Simulation summary

r2SCAN ΔSCF on r2SCAN+rVV10 geometries gives a surface Hf atom (bonded to 5 O and F, and to Cl of the adsorbate; 3.4 Å below the adsorbate-free surface's top heavy atom) beside intact adsorbed AlCl3 on non-crystalline HfO2 carrying 6.7 fluorine atoms per nm² of surface (0.84 nm⁻² coverage) (remark: its lab check passed, but had no case like this; one small patch, and a learned potential made the glass; the surface is metastable, as it has a lower form; its calibration, in a metal, may not carry over; less sure for a transition metal in a compound) a BE(Hf 4f7/2) relative to E_vac of the surface prior to adsorption (single-line experimental calibration) of 22.50 eV.